Computed values

Within r²SCAN, Heusler Pd2TiAl (Fm-3m) is found to have an absorption cross section per particle volume (C_abs/V) for a small sphere immersed in water, 400 to 700 nm of 18 μm²/μm³ and an absorption cross section per particle volume (C_abs/V) for a small sphere immersed in water, 700 to 1350 nm of 6.8 μm²/μm³.